DFT results

Q: What does RPBE give for Ti diffusion along the coincidence interface of Ru(0001) with N-terminated TiN(111) (16:13 surface unit cells, twist angle 13.9°, in-plane strain in TiN of 0.3% and 0.3%) (remark: the same calculation in r2SCAN missed its lab check; an idealized interface)?
A: The E(substitutional Ti) − E(most stable Ti state there) is 0.00 eV and the substitutional titanium–ruthenium vacancy pair energy relative to the most stable titanium state there is 0.85 eV.